Relaxed structures from a DFT study of the reaction O-H* + SiH3(NiPr2) → O-SiH3* + HNiPr2 (first ligand exchange) on amorphous Al2O3 with 7.2 OH per nm²

They can include metastable forms and reference structures, such as a clean host or a free molecule. Learned potentials proposed many of the starting structures, and made any amorphous part.

A slab (Al36H16O61Si), relaxed in r2SCAN+rVV10 with the first 52 atoms held:
114
Lattice="10.3634 0 0 -0.0736 10.699 0 0 0 30" pbc="T T F"
H 0.559 4.656 6
H 9.607 0.713 6.198
H 5.632 10.403 6.731
O 0.467 5.129 6.828
O 9.748 10.666 6.761
H 9.216 6.821 7.071
O 5.081 10.394 7.52
H 5.85 3.325 7.611
H 1.074 0.032 7.696
O 8.667 6.339 7.703
O 9.895 2.857 7.856
O 7.309 9.059 7.923
O 7.394 1.112 8.008
O 5.21 2.731 8.013
O 2.407 3.369 8.13
Al 9.449 4.684 8.081
Al 1.776 5.05 8.104
O 2.843 6.349 8.106
Al 8.641 10.293 8.097
O 1.708 0.529 8.281
Al 1.059 2.227 8.485
Al 5.694 1.061 8.626
O 7.882 4.029 8.639
O 9.609 8.793 8.656
Al 8.473 2.212 8.85
Al 5.698 9.097 8.78
Al 8.071 7.672 8.858
O 3.776 9.044 9.201
Al 3.864 3.176 9.336
O 0.419 4.942 9.326
O 9.387 0.712 9.424
Al 3.141 7.388 9.432
O 4.031 1.361 9.509
O 6.329 7.542 9.528
Al 2.936 10.63 9.5
O 5.972 10.427 9.972
Al 6.879 4.149 10.114
O 0.801 2.328 10.245
O 5.134 4.168 10.174
Al 10.305 8.272 10.16
O 1.593 7.613 10.329
O 9.011 7.104 10.36
O 7.605 2.534 10.503
O 2.728 4.054 10.619
Al 0.226 0.58 10.739
O 4.096 6.629 10.674
Al 0.954 4.024 10.782
O 1.936 10.629 10.955
O 7.274 5.504 11.122
Al 5.875 6.843 11.183
O 9.971 9.604 11.252
Al 4.009 4.947 11.604
Al 5.889 10.123 11.642
Al 8.892 5.936 11.701
O 10.054 4.547 11.953
Al 8.017 1.818 12.089
Al 1.986 7.266 12.084
O 9.746 1.33 12.21
O 6.371 8.45 12.192
O 4.388 10.535 12.496
O 6.89 0.554 12.577
O 2.476 5.649 12.571
O 5.235 5.971 12.622
O 0.264 7.421 12.662
Al 2.553 10.394 12.686
O 4.51 3.57 12.775
Al 10.093 9.124 12.897
O 2.734 8.531 13.062
O 7.634 3.12 13.188
O 2.305 1.432 13.303
O 8.607 5.924 13.513
O 0.881 10.222 13.53
Al 0.408 1.203 13.706
Al 3.486 2.585 13.833
Al 6.01 3.335 13.782
Al 9.672 4.367 13.808
Al 7.059 8.506 13.873
Al 5.337 0.234 14.042
O 8.81 8.618 13.957
O 0.291 2.912 14.343
Al 2.263 5.355 14.316
Al 5.125 6.142 14.326
O 5.068 1.912 14.501
O 0.543 5.516 14.53
Al 9.954 7.042 14.463
H 1.244 3.253 14.662
O 2.603 3.731 14.794
O 6.485 7.146 14.807
O 6.611 9.992 14.787
O 9.396 0.907 14.91
O 6.046 4.715 14.92
O 3.488 6.568 14.882
Al 2.841 8.338 14.934
O 3.874 9.994 14.897
Al 7.639 5.631 15.099
O 0.977 8.047 15.175
O 8.658 4.14 15.355
Al 8.034 10.655 15.65
Al 9.178 2.513 15.822
O 8.849 6.745 15.941
H 3.857 10.088 15.867
H 0.83 8.382 16.069
H 1.839 1.042 16.276
H 8.564 7.59 16.348
O 7.624 1.577 16.355
O 2.999 8.633 16.689
O 8.477 9.424 16.789
H 6.937 1.828 16.972
O 10.242 2.439 17.181
H 3.004 7.9 17.302
Si 1.079 1.419 17.515
H 9.042 9.661 17.528
H 0.568 0.133 18.086
H 2.042 1.997 18.484

A slab (Al36H16O61Si), relaxed in r2SCAN+rVV10 with the first 52 atoms held:
114
Lattice="10.3634 0 0 -0.0736 10.699 0 0 0 30" pbc="T T F"
H 0.559 4.656 6
H 9.607 0.713 6.199
H 5.632 10.403 6.731
O 0.467 5.129 6.829
O 9.748 10.666 6.761
H 9.216 6.821 7.071
O 5.081 10.394 7.52
H 5.85 3.325 7.611
H 1.074 0.032 7.696
O 8.667 6.339 7.703
O 9.895 2.857 7.856
O 7.309 9.059 7.923
O 7.394 1.112 8.008
O 5.21 2.731 8.013
O 2.407 3.369 8.13
Al 9.449 4.684 8.081
Al 1.776 5.05 8.104
O 2.843 6.349 8.106
Al 8.641 10.293 8.097
O 1.708 0.529 8.281
Al 1.059 2.227 8.485
Al 5.694 1.061 8.626
O 7.882 4.029 8.639
O 9.609 8.793 8.656
Al 8.473 2.212 8.85
Al 5.698 9.097 8.78
Al 8.071 7.672 8.858
O 3.776 9.044 9.201
Al 3.864 3.176 9.336
O 0.419 4.942 9.326
O 9.387 0.712 9.424
Al 3.141 7.388 9.432
O 4.031 1.361 9.509
O 6.329 7.542 9.528
Al 2.936 10.63 9.5
O 5.972 10.427 9.972
Al 6.879 4.149 10.114
O 0.801 2.328 10.245
O 5.134 4.168 10.174
Al 10.305 8.272 10.16
O 1.593 7.613 10.329
O 9.011 7.104 10.36
O 7.605 2.534 10.503
O 2.728 4.054 10.619
Al 0.226 0.58 10.739
O 4.096 6.629 10.674
Al 0.954 4.024 10.781
O 1.936 10.629 10.955
O 7.274 5.504 11.122
Al 5.875 6.843 11.183
O 9.971 9.604 11.252
Al 4.009 4.947 11.604
Al 5.89 10.123 11.643
Al 8.892 5.933 11.702
O 10.055 4.545 11.954
Al 8.018 1.816 12.086
Al 1.987 7.268 12.084
O 9.748 1.333 12.208
O 6.372 8.447 12.192
O 4.39 10.533 12.503
O 6.899 0.55 12.572
O 2.475 5.65 12.57
O 5.234 5.971 12.62
O 0.264 7.42 12.665
Al 2.554 10.394 12.689
O 4.511 3.567 12.766
Al 10.093 9.123 12.899
O 2.733 8.533 13.066
O 7.634 3.123 13.176
O 2.31 1.426 13.322
O 8.61 5.923 13.514
O 0.878 10.225 13.532
Al 0.403 1.207 13.706
Al 3.494 2.587 13.831
Al 6.012 3.337 13.771
Al 9.67 4.354 13.81
Al 7.06 8.504 13.872
O 8.812 8.621 13.966
Al 5.336 0.23 14.052
O 0.303 2.911 14.349
Al 2.264 5.354 14.313
Al 5.126 6.142 14.325
O 5.078 1.914 14.492
O 0.544 5.507 14.536
Al 9.955 7.035 14.463
H 1.251 3.25 14.661
O 2.619 3.735 14.795
O 6.488 7.143 14.807
O 6.618 9.991 14.784
O 9.395 0.919 14.908
O 6.042 4.714 14.91
O 3.489 6.567 14.88
Al 2.842 8.334 14.939
O 3.878 9.992 14.91
Al 7.637 5.62 15.097
O 0.977 8.041 15.176
O 8.645 4.12 15.341
Al 8.053 10.643 15.64
Al 9.158 2.494 15.855
O 8.851 6.73 15.943
H 3.885 10.068 15.883
H 0.829 8.366 16.073
O 7.59 1.525 16.413
H 8.568 7.572 16.355
O 3 8.621 16.693
O 8.498 9.415 16.784
O 10.064 2.443 17.309
H 3.052 7.889 17.305
H 5.3 1.05 17.419
H 0.265 3.166 17.576
H 8.927 9.674 17.601
Si 6.534 1.84 17.652
H 6.231 3.288 17.661
H 7.134 1.436 18.944
